When Ga$_2$CuPdHf in I-4m2 (lattice fixed to that of HfPdCuSi$_2$) is calculated with GGA-PBEsol (remark: without LO-TO splitting), the highest-frequency Γ mode without LO–TO splitting is 350 cm⁻¹.
When fcc Al (under uniaxial strain of -3.6% in the [111] direction, other dimensions fixed) is calculated with PBEsol+D3, the theoretical band gap is 0.00 eV. Experiment gives unstrained Al (Fm-3m) a band gap of 0 eV (a metal, no gap).
We ran HSE06 hybrid DFT on Al$_4$InP$_2$Sb$_3$ in Cm and found that its density ρ is 4.108 g/cm³, its mean distance to the closest neighbouring atom is 2.512 angstrom, its unit cell dimension a is 13.87 angstrom, its lattice parameter b is 4.208 angstrom, its unit-cell parameter c is 10.33 angstrom and its interaxial angle β in the conventional cell is 119.4 degrees.
We ran HSE06+D3 on Sc2Cl2IBr3 in P1 and found that its density ρ is 3.357 g/cm³, its mean distance to the closest neighbouring atom is 2.600 angstrom, its unit cell dimension a is 6.592 angstrom, its lattice parameter b is 6.719 angstrom, its unit-cell parameter c is 7.007 angstrom and its I–neighbour distance averaged over the 2 closest atoms is 2.863 angstrom.
When MgBaSe$_2$O$_6$ in R-3 is calculated with HSE06 hybrid DFT, the density ρ is 4.590 g/cm³, the mean distance to the closest neighbouring atom is 1.854 angstrom, the unit cell dimension a is 5.446 angstrom, the unit-cell parameter c is 17.56 angstrom and the average Mg-site bond length (6 nearest neighbors) is 2.120 angstrom.
We ran PET-OMat-S (machine-learned potential) on Mg2GaAl2 in P2/m (remark: doubtful) and found that its lowest zone-centre optic mode frequency (negative when imaginary) is 42.87 cm⁻¹.
When GeBiTe$_3$ in R-3 (lattice fixed to that of GeSbTe$_3$) is calculated with r2SCAN+D3(BJ), the lowest zone-centre optic mode frequency (negative when imaginary) is 30.56 cm⁻¹.
When ZrS$_2$Br$_2$ in C2/m ((001) in-plane biaxial strain of -1%) is calculated with HSE06+D3, the lowest zone-centre optic mode frequency (negative when imaginary) is 60.74 cm⁻¹.
We ran optB86b-vdW on Mg2CdBN3 in P63/mmc and found that its V/N is 13.8 A^3/atom.
When Zn$_3$BeTe$_2$S$_2$ in C2 is calculated with GGA-PBEsol, the formation enthalpy is -0.60 eV/atom.
We ran r2SCAN meta-GGA on ordered Ga$_{0.5}$Al$_{0.5}$N in P4/mmm and found that its lowest zone-centre optic mode frequency (negative when imaginary) is 237.9 cm⁻¹, its average κ$_L$ at room temperature is 27.82 W/m·K, its lattice contribution to the thermal conductivity normal to the c axis at room temperature is 28.91 W/m·K, its phonon thermal conductivity along the c-axis at room temperature is 25.64 W/m·K and its isotopically pure lattice thermal conductivity κ$_{pure}$ at room temperature, averaged over x, y and z is 28.03 W/m·K.
We ran HSE06 hybrid DFT on Sn$_5$GeSi$_3$C$_3$ in Cm ((010) in-plane biaxial strain of +1%) and found that its V/N is 20.6 A^3/atom.